Computed values

[HSE06@PBE] ZnAl₂SnN₄ (Pm, #6), +1% biaxial strain parallel to (001): computed direct gap Eg,dir = 2.142 eV
[TM] Pb₆S₂SeTe₃ (C2/m, #12): computed direct gap Eg,dir = 0.674 eV
[GGA-PBEsol] tripotassium hexafluoroaluminate (K₃AlF₆) (I4/mmm, #139): computed direct gap Eg,dir = 5.653 eV
[HSE06] Na₂H₂Te (C2/c, #15): computed direct gap Eg,dir = 3.744 eV, arithmetic mean of the Voigt and Reuss shear moduli = 8.91 GPa, polycrystalline Young's modulus (Hill) = 23.24 GPa, Poisson's ratio (Voigt–Reuss–Hill average) = 0.304, vL (polycrystal) = 3.307 km s⁻¹, speed of sound (shear waves, polycrystal) = 1.754 km s⁻¹